{"compound": "V₂Re₂S₃Te₅", "space_group": "P3m1", "system": "fixed Mo₂Re₂S₃Te₅ cell", "method": "r2SCAN+rVV10", "remark": "doubtful", "maximum local spin moment [Bohr magnetons]": 1.103}
{"compound": "ScRhPtSn", "space_group": "I-4m2", "system": "+4.5% biaxial strain in the (110) plane", "method": "r²SCAN", "electronic density of states near the Fermi level (within about 0.2 eV) [states/eV per atom]": 0.473, "mean Fermi speed [10⁵ m/s]": 2.790, "strain energy per atom [meV/atom]": 67.05, "mean in-plane stress σ_∥ (positive = tensile) [GPa]": 13.14}
{"compound": "Rh₃IrAl₄", "space_group": "P4/mmm", "method": "HSE12s", "calculated E_g [eV]": 0.00}
{"compound": "Ni3CuAl6", "space_group": "P3m1", "method": "SevenNet-0 (machine-learned potential)", "c44 [GPa]": 33.68, "Poisson's ratio ν_H in the Hill approximation": 0.366, "longitudinal wave velocity of the polycrystalline aggregate [km s⁻¹]": 6.199, "aggregate shear-wave velocity V_S [km s⁻¹]": 2.853, "Debye temperature (elastic) [K]": 396.3}
{"compound": "K₂BaIrO₄", "space_group": "I-4m2", "system": "(001) in-plane biaxial strain of -2%", "method": "HSE", "strain perpendicular to the (001) plane [%]": 1.273}
{"compound": "Co₃Ga₂Sn₂", "space_group": "R-3m", "method": "SOGGA", "remark": "doubtful: it includes the strain energy of another functional's geometry", "formation energy [eV per atom]": -0.19}
{"compound": "wurtzite GaP", "system": "shear strain of +4.5% between the [1-100] and [0001] directions", "method": "HSE", "conduction-band effective mass [m_e]": 0.29, "lab value": "GaP (F-43m): electron mass 0.25 m_e (n-type, cyclotron mass, B along [100], pulsed-field cyclotron resonance)"}
{"compound": "Nb2CoCu", "space_group": "I4/mmm", "system": "-1.5% uniaxial strain along [110]", "method": "MACE-MPA-0 (machine-learned potential)", "strain energy per atom [meV/atom]": 1.725, "σ_uniaxial (tensile > 0) [GPa]": -2.615}